DFT results

Mn₇F₁₆ (space group R3̄) by Boltzmann equation in r2SCAN -> ⟨Γ/ω⟩ (phonon BTE, r2SCAN, 300 K) 13.85 %
SnH₆S₂Cl₆ (space group P321), (202̄1) facet by r2SCAN+rVV10 (remark: perhaps lowered by a distortion) -> E_surf 0.18 J/m2